DFT results

[optB88-vdW//rev-vdW-DF2] IrO(Me-amd)* decomposition to IrO* and Me-amd* on Ir(111), Me-amd: N,N'-dimethylacetamidinate (remark: the same calculation in rev-vdW-DF2 missed its lab check): activation barrier from the adsorbed reactant = 0.11 eV
[RPBE//rev-vdW-DF2] H loss from adsorbed cyclopentadienyl to give cyclo[CCHCHCHCH]* and H* on Al-terminated Al₃Ti(110): activation barrier from the adsorbed reactant = 1.22 eV